First-principles data

HfZrO4 (No. 7), S_O center, polar orthorhombic phase, Hf and Zr in alternate (001) planes, charge +1, spin 1/2, on the O site with 2 Hf and 1 Zr at a mean 2.11 Å, about C1 symmetry, nucleus: O with 2 Hf at 2.07 to 2.20 Å and 1 Zr at 2.17 Å, 2.6 Å from the atom with the most spin by r2SCAN on HSE06 geometries (remark: this charge is never the stable one; the sign means little, as η is near 1) => e²qQ/h for ¹⁷O -1.02 MHz
m-HfO2, Os_Hf center, charge +3, spin 1/2, about C1 symmetry, nucleus: O with 1 Os at 1.94 Å and 3 Hf at 2.27 to 2.43 Å, 1.94 Å from the atom with the most spin by r2SCAN on HSE06 geometries => e²qQ/h for ¹⁷O -6.33 MHz, Voronoi spin population of the atom 0.083 electrons
sapphire (Al2O3), C_Al–Ca_Al, charge -1, spin 1/2, about C1 symmetry, nucleus: O with 3 Al at 1.78 to 1.85 Å, 2.48 Å from the atom with the most spin by r2SCAN on HSE06 geometries => e²qQ/h for ¹⁷O 3.64 MHz, Voronoi spin population of the atom 0.029 electrons
baddeleyite (ZrO2), Hf_Zr–N_O, charge 0, spin 1/2, on the O site with 3 Zr at a mean 2.09 Å, about C1 symmetry, nucleus: O with 3 Zr at 2.17 to 2.27 Å and 1 Hf at 2.24 Å, 2.96 Å from the atom with the most spin by r2SCAN on HSE06 geometries (remark: this charge is never the stable one) => e²qQ/h for ¹⁷O -0.88 MHz, Voronoi spin population of the atom 0.015 electrons